With r2SCAN+rVV10 on rev-vdW-DF2 geometries, we obtain for an ordered monolayer of the alkene C6H12 (Ge-H* + R-CH=CH2 → Ge-CH2CH2R*, R = butyl) on Ge(100)-(2×1):H with one H per dimer Ge (3.13 molecules per nm², 1 per cell) (remark: this kind of calculation missed its lab check; such changes were mostly too negative) a change in work function after coating, taken as the vacuum-level step with band bending neglected of -0.65 eV.
With r2SCAN, we obtain for substitutional Li on the Ga site (Li(Ga)) in GaAs (gallium monoarsenide) (in its lowest form at each charge) a relaxation volume for q = -2, EF at the VBM of -0.2 Å3, a relaxation volume in charge state -2 with the Fermi level at the conduction band minimum of -35.7 Å3, a dE_f/dε_∥ ((001) biaxial strain, tension positive, charge state -2, EF = E_VBM) of 1 meV/% and a dE^f/dε under [110] uniaxial tension, charge state -2, EF = EV of 1 meV/%.
Calculations on the water-solvated [In(HO₂)₃(H₂O)₃] complex (octahedral, singlet, ligand bound by 3 O, protonated at O ×3; ligand, in any protonation state: peroxide) with B3LYP-D4/C-PCM with no outer waters yield a shortest bond length d(In–O) between the In centre and the ligand of 2.139 Å, a longest bond length from In to the ligand's O of 2.153 Å, a shortest In–O(water) distance of 2.289 Å and a maximum In–O(water) bond length of 2.302 Å.
Calculations on an In atom (neighbours O at 2.10, 2.14, 2.16, 2.18, 2.19 and 2.27 Å; nearest metal Ga at 3.10 Å; 3.06 Å from the defect) at interstitial H (charge +1; as a hydroxyl; nearest metals Ga at 2.4 Å, Ga at 2.5 Å, In at 2.6 Å, In at 2.9 Å and In at 3.1 Å) in amorphous oxide of In and Ga in the atomic ratio 1:2 with r2SCAN (remark: such values missed their lab check, which had only other elements; a learned potential made the glass; the sign means little, as η is near 1) yield a ¹¹⁵In NMR quadrupolar coupling parameter C_Q of -145 MHz and a ηQ of 0.97.
With HSE06, we obtain for an adatom of W on free-standing monolayer 2H-WSe2 (remark: the same atoms are lower as another defect; not checked against measurements) a binding energy of the free neutral atom to the sheet (positive if bound) of 1.12 eV.
With RPBE on r2SCAN geometries, we obtain for Au solute in WSi₂ (tungsten silicide) in I4/mmm, No. 139 (rich limits set by the pure elements or spontaneous vacancies, ignoring other compounds) (remark: not checked against measurements; may not be converged with the cell's size; this route is in doubt) an equilibrium interstitial diffusion activation energy Q in the W-rich limit, measured from its lowest-energy site of 5.68 eV and an equilibrium interstitial diffusion activation energy Q in the Si-rich limit, measured from its lowest-energy site of 5.22 eV.
With HSE06, we obtain for an Ga3≡N• dangling bond near the SiO₂/polar Al₀.₂₅Ga₀.₇₅N interfaces (1.1 Å into the Al0.25Ga0.75N from interface 2, the N face, (000-1), of Al0.25Ga0.75N against SiO2, Fermi level at the VBM of Al0.25Ga0.75N, against H2 molecules) (remark: one site in one model; the defect moves or rebonds away from this site; not converged with the cell's size; not checked against measurements) an E^f (q = +1), H-passivated site as reference of 0.69 eV.
With r2SCAN, we obtain for Al on Zr's site in a stack of monoclinic ZrO2(010) between TiN(001) electrodes (2.4 Å from the electrode's outer plane at interface 1, at a site bonded to 1 N + 6 O, 9.2×10¹³ per cm²) (remark: one site in one model) a ΔN_Bader of the electrode due to the defect (positive for electrons gained) of -0.31, a shortest bond distance from the Al atom, to a neighboring O of 1.82 Å and a Bader charge of the Al atom of 2.60 e.
Calculations on an O atom (bonded to 2 In and 1 Ga; 2.83 Å from the defect) at an O vacancy (charge 0; the missing O was bonded to 1 In, 1 Ga and 2 Zn; nearest metals In at 1.4 Å, Zn at 1.8 Å, Zn at 2.6 Å, Ga at 3.0 Å and Ga at 3.6 Å) in amorphous oxide with a metal composition of In:Ga:Zn = 3:1:2 with LAK on r2SCAN geometries (remark: such values missed their lab check; a learned potential made the glass) yield a NQCC C_Q for ¹⁷O of 3.78 MHz.
Calculations on FE o-phase HfO₂ (Pca2_1) containing substitutional Y (12.5% of cations, filling adjacent bc cation planes in turn) and compensating O vacancies (3.12% of O sites) (stress-free, Hf28Y4O62 cell, single domain, axis 1 the long one and 3 along the polarization as counted from fluorite) with r2SCAN (remark: not checked against measurements) yield a piezoelectric charge constant d33 of -1.6 pm/V, a piezoelectric charge constant d31 of -0.5 pm/V, a piezoelectric charge constant d32 of -2.5 pm/V, a piezoelectric charge constant d15 of -0.9 pm/V, a piezoelectric charge constant d24 of 9.7 pm/V and a clamped-film piezoelectric coefficient d33,f along c of -2.55 pm/V.
With HSE06, we obtain for a Si dangling bond (backed by three O) near the interface of SiO2 on Si(001) (model 2) (2.6 Å into the amorphous SiO2 from interface 1) (remark: one site in one model; its depth differs with its charge; this method missed its lab check; includes rebonding) a ΔQ between the relaxed geometries of charge states +1 and 0 of 10.2 amu^½ Å.
With LDA, we obtain for perovskite-phase SrTiO₃ ((110) film clamped to the lattice of CaRuO3, space group Imma, pseudocubic axes a ≤ b, single domain at 0 K and fixed strain) (remark: the same calculation in r2SCAN+rVV10 missed its lab check; functionals disagree on whether it's polar; omits the quantum motion that keeps real SrTiO3 non-polar) an out-of-plane differential permittivity averaged over fields from −1 to +1 MV/cm of 201, a field-induced polarization perpendicular to the film at 1 MV/cm of 17.71 μC/cm2 and an out-of-plane energy storage density at 1 MV/cm of 6.55 J/cm³.
With B3LYP-D4/C-PCM with no outer waters, we obtain for aqueous [Ce(SO4)2(H2O)6]⁻ (tricapped trigonal prismatic, doublet, ligand bound by 3 sulfuryl O; ligand, in any protonation state: sulfate) a shortest bond length from Ce to the ligand's sulfuryl O of 2.461 Å, a longest bond length from Ce to the ligand's sulfuryl O of 2.579 Å, a shortest Ce–O(water) distance of 2.606 Å and a maximum Ce–O(water) bond length of 2.643 Å.
With rev-vdW-DF2, we obtain for the TS for inward diffusion of N at W(110) (1.8 N atoms/nm², between its most stable site up to 2.15 Å deep and that 2.15 to 4.3 Å deep) a height of N relative to the top atomic plane of the clean surface of -2.64 Å, a minimum N–W interatomic distance of 1.94 Å and a net charge on nitrogen (Bader partitioning) of -1.43 e.
With r2SCAN with semicore states, we obtain for an O atom (bonded to 1 In and 2 Ga at 1.85 to 2.19 Å) (the lower in coupling of 2 such) in amorphous InGaZnO4 (cooled at 3 K/ps) (defect-free, quenched sample 5) (remark: such values missed their lab check; a learned potential made the glass) a NQCC C_Q for ¹⁷O of 5.43 MHz.
With scalar-relativistic MP2, we obtain for the isolated neutral Si–Cd diatomic system (lowest electronic state found, relative to the separate atoms) (remark: not checked against measurements) an interatomic potential at 1.8 Å of 3.050 eV, an interatomic potential at 2 Å of 0.693 eV, an interatomic potential at 2.2 Å of -0.285 eV and an interatomic potential at 2.4 Å of -0.584 eV.
With LAK on r2SCAN geometries, we obtain for a Ga atom (bonded to 4 O; 3.86 Å from the defect) at interstitial H (charge -1; as a hydroxyl; nearest metals Ga at 2.4 Å, In at 2.6 Å, In at 2.7 Å, In at 3.2 Å and In at 3.2 Å) in amorphous In-Ga-Zn oxide (In:Ga:Zn = 2:2:1) (remark: such values missed their lab check; a learned potential made the glass; metals trap two of the electrons, and in HSE06 such forms are almost never as stable as charge +1; includes a lasting rearrangement of the glass) a C_Q (e²qQ/h) of ⁷¹Ga of -15.8 MHz.
Calculations on an O atom (bonded to 2 In and 1 Ga; 2.72 Å from the defect) at interstitial H (charge -1; as H on metal; nearest metals In at 1.8 Å, Ga at 2.3 Å, Ga at 2.9 Å, In at 3.0 Å and Ga at 3.2 Å) in amorphous oxide of In and Ga in the atomic ratio 1:1 with HSE06 on r2SCAN geometries (remark: such values missed their lab check; a learned potential made the glass; usually not the lowest form at this charge) yield a NQCC C_Q for ¹⁷O of 5.25 MHz.
With ωB97M-V//r2SCAN+rVV10, we obtain for AlCl₃ on amorphous SiO₂ with 2.1 trimethylsiloxy (OSiMe3) and 2.1 OH groups per nm² (coverage 0.69 per nm², intact) (remark: not checked against measurements; distant slab atoms move, so it may depend on the cell's size; one small patch, and a learned potential made the glass; the surface is metastable, as it has a lower form) a binding energy relative to ½ Al₂Cl₆ (negative = more stable than ½ Al₂Cl₆) of -1.12 eV.
With PBEsol, we obtain for wurtzite AlN ((0001) film at -3% biaxial strain, single domain) (remark: not checked against measurements) an out-of-plane d33,f of a substrate-clamped film of 2.45 pm/V.
Calculations on the gas-phase bond fission of TaH₅ yielding TaH₄ + H with B2GP-PLYP-D3(BJ)//ωB97X-D3(BJ) (remark: not checked against measurements) yield a BDE(0 K) of 2.61 eV.
Calculations on the C54 TiSi2(001) / about 10 Å of melt-quenched TaN / C54 TiSi2(001) junction (the lowest in energy of 3 small samples, listed from the bottom up, close-packed rows parallel, with a the shortest axis and c the longest) with r2SCAN (remark: a learned potential made the glass) yield a mean net atomic charge of interlayer N (Bader analysis) of -1.68 e and a mean net atomic charge of interlayer Ta (Bader analysis) of 1.72 e.
With scalar-relativistic CCSD(T), we obtain for an isolated pair of neutral Ar and I atoms (lowest electronic state found, head-on collision, by centre-of-mass energy) (remark: not checked against measurements) a distance of closest approach at 1000 eV of 0.601 Å and a distance of closest approach at 3000 eV of 0.4052 Å.
Calculations on the gas-phase dissociative ionization e⁻ + GaMe2(NMe3) → GaMe(NMe3)⁺ + CH3 + 2 e⁻ with ωB97M-V//ωB97X-D3(BJ) (remark: not checked against measurements) yield a thermochemical threshold at 0 K of 8.04 eV.
Calculations on lone scandium atom on a free-standing one-layer 1H-WSe₂ membrane with one missing Se atom in the top face (at the transition state for passing through) with r2SCAN+rVV10 yield an out-of-plane position relative to the sheet centre plane of -0.84 Å, a Bader partial charge of scandium of 1.50 e, a μ_Sc (Hirshfeld) of 0.19 μB, a total magnetic moment of 1 μB, a nearest-neighbor Sc–Se distance of 2.37 Å and a nearest-neighbor Sc–W distance of 2.59 Å.
Calculations on interstitial H near the interface of Hf0.5Zr0.5O2/SiO2 on Si(001) (1.6 Å into the amorphous SiO2 from interface 1, the upper (001) face of Si against SiO2, bonded to 1 Si at charge +1, bonded to 1 Si at charge -1) with HSE06 (remark: one site in one model; its depth differs with its charge) yield a net spin moment, q = -1 of 0.00 μB, a nearest-neighbour distance of the H atom (H–Si), q = -1 of 1.446 Å and a net atomic charge on the H atom from IAO population analysis, charge state -1 of -0.16 e.
Calculations on a T-phase (P42/nmc) Hf₀.₅Zr₀.₅O₂ (101) film with 6 layers of metal ions and vacuum on both sides (indexed on a 3.6 × 3.6 × 5.2 Å cell, Hf and Zr in alternate planes, bare, doped with 1 Ge for Hf per 45 Å² cell, dopants in the outermost cation layer) with r2SCAN+rVV10 (remark: this method missed its lab check) yield a segregation energy from the film's middle (negative if favorable) of 0.039 eV per Ge.
With rev-vdW-DF2, we obtain for MoHCp adsorbed on Mo/Si-terminated tetragonal MoSi2(110) (remark: this method missed its lab check) an energy of formation from Mo(s), CH₄(g) and H₂(g) of 3.96 eV.
Calculations on antipolar orthorhombic (Pbca) ZrO2 with Ga on 3.12% of the cation sites and Nb on 3.12% of the cation sites (stress-free, one quasi-random Zr30GaNbO64 cell) with r2SCAN (remark: not checked against measurements) yield a total energy difference with respect to the polar Pca2_1 polymorph of -3.5 meV per formula unit.
With r2SCAN+rVV10, we obtain for the reaction Si-N + HCl → Si-Cl + H-N of one molecule with one Si-N bond in a-SiCN:H with 39 at.% H (modeled as Si₃₆N₂₂C₂₈H₅₄) (at one 1.79 Å bond picked for a low product and as typical, with the attacked Si bonded to 4 N, and the leaving N to 3 Si at angles of 112° and 127° to the bond, with the molecule beside it, before it reacts) (remark: the glass is a bond-switching model) a net atomic charge on the attacked Si (Bader) of 3.09 e, a leaving N Bader charge of -2.32 e, a Bader charge of the chlorine from the molecule of -0.32 e and a QTAIM charge of the transferred H atom of 0.31 e.
With binary-encounter-Bethe (BEB) theory on Hartree-Fock orbitals with an ωB97M-V threshold, we obtain for gaseous CF3Br (name: bromotrifluoromethane) (remark: not checked against measurements) a maximum total ionisation cross section by electron impact of 7.62 Å² and an electron ionization (EI) cross-section peak energy of 95 eV.
With RPBE//r2SCAN+rVV10, we obtain for the reaction Ge (adatom) + Si (top layer) → Ge (top layer) + Si (adatom) (an adatom's exchange into the top layer) on clean Si₀.₅Ge₀.₅(001)-(2×1) strained to Si (−2.0%) (2.36 nm² cell) (remark: not checked against measurements; one random arrangement of the alloy) an E_act of 1.10 eV and an activation energy of the reverse reaction of 0.76 eV.